## HfTiSn2O8 in P3m1
PBE results
remark: doubtful: the cell and its end members may not have kept one structure
ΔE$_{mix}$ vs. P3m1 HfTi$_3$O$_8$ and P3m1 HfSn$_3$O$_8$: -24.85 meV/atom